IrCu, (100) film, approximately 11 Å thick, {111} in cubic notation, with aluminum replacing the outermost copper / PBEsol / work function φ: 5.05 eV
Ga₇AlTe₂Se₆ (P3m1), substitutional As on the Se site (AsSe) (site 5 of 6), 1 out of 18 / r2SCAN+D3(BJ) / unit-cell parameter a: 3.846 Å / c-axis length: 32.16 Å / average bond length at the dopant site (3 nearest neighbors): 2.412 Å / relative change in volume per atom: -0.904 %
YbBr₂ (Pbcn), substitutional La on the Yb site (LaYb), 1 out of 8 / PBEsol (remark: doubtful: a missing or small moment may come from starting with too little spin, or none) / substitution energy: 1.22 eV
Ta₅Mo₃ (P4/mmm) / BEEF-vdW / N(E) within ~0.2 eV of E_F: 0.920 states/eV per atom
α-Sn, substitutional Cr dopant (CrSn), 1 out of 32 / PBEsol (remark: doubtful) / spin polarisation in the vicinity of the Fermi level: 25.21 % / total magnetization of the cell: 3.01 μB
Au₈Al (100) surface (C2/m), film thickness 8.8 Å / PBEsol / work function φ: 5.09 eV
YPtSn (P6̄2m) / PET-OMat-S (machine-learned potential) (remark: without LO-TO splitting) / highest Γ-point phonon frequency: 182 cm^-1
Hf₃VC₄ (Pm3̄m), substitutional Ti on the Hf site (Ti_Hf), 1 out of 12 / HSE06 / N(E) within ~0.4 eV of E_F: 0.242 states/eV per atom
Cs₄Sb₂O₅ (Cm), neutral vacant Cs site (VCs) (site 4 of 4), 44 atoms per supercell, pure elements as reference / r2SCAN / formation energy: 3.71 eV
Y₂Co₃Ge (P6₃/mmc) / PBEsol / elastic modulus C33: 232.6 GPa / elastic modulus C44: 48.40 GPa / ν_H: 0.294 / isotropic aggregate V_P: 5.377 km s⁻¹ / speed of sound (shear waves, polycrystal): 2.905 km s⁻¹ / Debye characteristic temperature from elastic data: 390.7 K
Mg₈SiSn₃, (111) film, ~12 Å thick / r2SCAN / VBM depth below vacuum: 3.41 eV
orthorhombic perovskite CaZrO₃, substitutional Ru on the Zr site (RuZr), 1 out of 8 / LDA / total magnetization of the cell: 2 μB / largest single-site spin moment (m_max): 1.308 μB